DFT-r2SCAN run on orthorhombic La3Mg4Ga4 in Immm finished: L* = 82, a* = 0.00, color parameter b* = -3, C* value in CIELAB color space = 3
DFT-r2SCAN run on hexagonal Ca2PdGe3 in P6/mmm finished: L* = 72, a* = -5, color parameter b* = -4, C* value in CIELAB color space = 7
DFT-r2SCAN run on Hf3Zr7 in Immm finished: L* = 80, a* = 1, color parameter b* = 2, C* value in CIELAB color space = 2
DFT-r2SCAN run on tetragonal Pd9In2Te in P4/mmm finished: L* = 83, a* = 0.00, color parameter b* = 0.00, C* value in CIELAB color space = 0.00
DFT-r2SCAN run on Ag6GaAl in P4/mmm finished: L* = 93, a* = -3, color parameter b* = 10, C* value in CIELAB color space = 10
DFT-r2SCAN run on monoclinic Y6SbS5 in C2/m finished: L* = 65, a* = 26, color parameter b* = 30, C* value in CIELAB color space = 40
DFT-r2SCAN run on tetragonal Y5Ir2Zn in I4/mcm finished: L* = 80, a* = 1, color parameter b* = 2, C* value in CIELAB color space = 2
DFT-r2SCAN run on hexagonal Y3Ru2 in P63/m finished: L* = 79, a* = 2, color parameter b* = -2, C* value in CIELAB color space = 3
DFT-r2SCAN run on Ca3IrGa3 in C2/m finished: L* = 77, a* = -3, color parameter b* = 1, C* value in CIELAB color space = 3
DFT-r2SCAN run on cubic ScZrFe4 in F-43m finished: L* = 81, a* = 2, color parameter b* = 4, C* value in CIELAB color space = 5
DFT-r2SCAN run on ZrTiCu2Sn4 in P4mm finished: L* = 79, a* = 1, color parameter b* = 1, C* value in CIELAB color space = 1
r2SCAN+rVV10 run on In3Te in Imm2 finished: L* = 87, a* = -2, color parameter b* = 0.00, C* value in CIELAB color space = 2
DFT-r2SCAN run on rhombohedral IrPt2Sn4 in R-3m finished: L* = 75, a* = 2, color parameter b* = -5, C* value in CIELAB color space = 5
DFT-r2SCAN run on tetragonal Nb2CoPt in P4/mmm finished: L* = 82, a* = -2, color parameter b* = 3, C* value in CIELAB color space = 4
DFT-r2SCAN run on tetragonal Mg5Pd4Ga in P4/mmm finished: L* = 88, a* = -1, color parameter b* = 10, C* value in CIELAB color space = 10
DFT-r2SCAN run on YZrIr2Ga4 in Amm2 finished: L* = 76, a* = 2, color parameter b* = 2, C* value in CIELAB color space = 3
DFT-r2SCAN run on rhombohedral Pt4Au in R-3m finished: L* = 88, a* = 0.00, color parameter b* = 3, C* value in CIELAB color space = 3
r2SCAN+rVV10 run on rhombohedral ZnIn2Bi in R3m finished: L* = 89, a* = -3, color parameter b* = 1, C* value in CIELAB color space = 3
DFT-r2SCAN run on Ag5AuZn2 in Pbam finished: L* = 91, a* = 4, color parameter b* = 9, C* value in CIELAB color space = 9
DFT-r2SCAN run on BaPd2Pt in R-3m finished: L* = 78, a* = -2, color parameter b* = 2, C* value in CIELAB color space = 3
DFT-r2SCAN run on tetragonal Sc2ZnGe2 in P4/mbm finished: L* = 75, a* = 0.00, color parameter b* = -3, C* value in CIELAB color space = 3
DFT-r2SCAN run on CaSc3Al8 in P3m1 finished: L* = 80, a* = 0.00, color parameter b* = 2, C* value in CIELAB color space = 2
DFT-r2SCAN run on rhombohedral YRhGe2 in R-3m finished: L* = 70, a* = 8, color parameter b* = 1, C* value in CIELAB color space = 8
DFT-r2SCAN run on hexagonal Ca3In4Ge2 in P-62m finished: L* = 83, a* = -1, color parameter b* = 1, C* value in CIELAB color space = 1